Crystal; Symmetry; Case; Functional; Surface formation energy [J m⁻²]
Pt7Ni2; P-31m; (11-20) surface, 9.4 Å film; PET-OMat-S (machine-learned potential); 2.01
(100)-oriented Ag1 Al1 S2 surface; No. 33; film thickness 16.4 Å; PET-OMat-S (machine-learned potential); 0.41